Calculated properties

Al$_2$MgCa$_2$Se$_6$ (P1) by HSE06 → formation energy from the elements -1.4 eV/atom
Ni5InTe (P4/mmm) by optB86b-vdW → formation energy from the elements -0.1 eV/atom